LAK on r2SCAN geometries gives a Zn atom (bonded to 4 O; 3.41 Å from the defect) at an O vacancy holding one H (charge +1; as H on metal; the missing O was bonded to 1 Ga and 3 Zn; nearest metals Zn at 1.7 Å, Zn at 2.1 Å, Zn at 2.2 Å, Ga at 3.0 Å and Zn at 3.4 Å) in amorphous GaZnO_x (Ga/Zn = 1/5) (remark: such values missed their lab check; a learned potential made the glass) an electric quadrupole interaction constant C_Q(⁶⁷Zn) of 19.9 MHz.

LAK on r2SCAN geometries predicts that a Zn atom (bonded to 4 O; 3.72 Å from the defect) at interstitial H (charge -1; as H on metal; nearest metals Zn at 1.7 Å, Zn at 1.7 Å, Zn at 2.1 Å, Zn at 2.6 Å and In at 3.1 Å) in amorphous In-Zn oxide (In:Zn = 1:5) (remark: such values missed their lab check; a learned potential made the glass; usually not the lowest form at this charge) has an electric quadrupole interaction constant C_Q(⁶⁷Zn) of 24.5 MHz.